Calculated properties

With HSE06, we obtain for a silicon vacancy defect neighboring a hydrogen interstitial (Vac_Si–H_i) in quartz (O2Si) [#154] (charge +1, spin 1, about C1 symmetry, nucleus: H with 1 O at 0.96 Å, part of the defect, 2.85 Å from the atom with the most spin) a ¹H isotropic hyperfine coupling constant of -0.13 MHz, a ¹H anisotropic hyperfine constant b (A∥ = a + 2b) of 3.84 MHz and a spin density integrated over the atom's Voronoi cell of 0.003 electrons.
With PBE0-D3(BJ), we obtain for the gas-phase reaction Hf(NMe2)3(OiPr) → Hf(NMe2)3(OH) + propene an absolute wavenumber of the transition state's imaginary normal mode of 1896 1/cm, a TS C-H bond distance (cleaving bond) of 1.327 Å, a TS O-C bond distance (cleaving bond) of 1.990 Å and an O-H distance of the forming bond at the TS of 1.326 Å.
With r²SCAN, we obtain for a face-centered cubic random alloy of composition Al0.917Mg0.083 an average Bader atomic charge of Al of -0.14 e and an average Bader atomic charge of Mg of 1.54 e.
Calculations on a Zn atom (bonded to 4 O; 2.40 Å from the defect) at interstitial H (charge -1; as a hydroxyl; nearest metals Zn at 2.4 Å, Zn at 2.4 Å, In at 2.6 Å, Zn at 2.7 Å and Zn at 2.7 Å) in amorphous In-Ga-Zn-O (In:Ga:Zn = 1:3:6) with r²SCAN (remark: not checked against measurements; a learned potential made the glass; metals trap two of the electrons, and in HSE06 such forms are almost never as stable as charge +1; without the cell's charged background, about 0.2 eV higher per unit of positive charge; with the core hole its sign may differ) yield an initial-state contribution to the Zn 1s binding energy shift from the average over Zn atoms in the defect-free film of 0.04 eV and an initial-state zinc 1s core-electron binding energy minus that of the same atom without the defect of 0.06 eV.